Calculated properties

thermal ALD of W on W(110) from WOCl4, then Zn(C2H5)2, doses: 10 Pa for 2 s then 100 Pa for 10 s, with 5 s purges by a mean-field microkinetic model on RPBE//rev-vdW-DF2 (worse than guessing on published processes) (remark: this model missed its lab check; no growth of W, with solid C favoured; that may be false, as this functional puts deposition too far uphill) → net W growth per cycle (300 °C) 0.00 atoms/nm², net W growth per cycle (400 °C) 0.00 atoms/nm²